DD-r²SCAN run on beta-Ga₂O₃ in C2/m, V_Ga–Ca_Ga complex, Ga sites: CN = 4 to O, d_avg = 1.84 Å, and CN = 6 to O, d_avg = 2.00 Å, M = 1 μB (q = -1), 0 μB (q = -2) (remark: one charge is never the lowest (negative U); such values missed their lab check) finished: vertical emission energy if radiative (electron capture at charge -1) = 0.55 eV, vertical photoionization energy (electron release from charge -2) = 4.11 eV
HISS run on cubic GaAs, V_As–Se_As complex, spin magnetic moments of 1 and 0 μB in charge states -1 and -2, respectively, metastable in charge state -1 (remark: one charge is never the lowest (negative U); the same atoms are lower as another defect; it has rearranged away from the named sites; such values missed their lab check) finished: vertical emission energy if radiative (electron capture at charge -1) = 0.75 eV, vertical photoionization energy (electron release from charge -2) = 1.18 eV, vertical emission energy if radiative (hole capture at charge -2) = 0.54 eV, vertical photoionization energy (hole release from charge -1) = 0.97 eV
HSE06 run on magnesium oxide MgO in Fm3̄m, substitutional vanadium impurity at the magnesium site, μ_tot(q = +3) = 0 μB, μ_tot(q = +2) = 1 μB (remark: such energies were too low in their lab check) finished: vertical emission energy if radiative (electron capture at charge +3) = 4.96 eV, vertical photoionization energy (hole release from charge +3) = 1.58 eV
HISS run on 4H-SiC, pair made of a substitutional vanadium impurity at the silicon site and a substitutional scandium impurity at the silicon site, kk configuration on Si sites, total magnetic moment 1 μ_B for q = -1 and 2 μ_B for q = -2 (remark: the pair isn't bound at some charges; such values missed their lab check) finished: vertical emission energy if radiative (electron capture at charge -1) = 0.47 eV, vertical photoionization energy (electron release from charge -2) = 1.42 eV, vertical emission energy if radiative (hole capture at charge -2) = 2.26 eV, vertical photoionization energy (hole release from charge -1) = 3.21 eV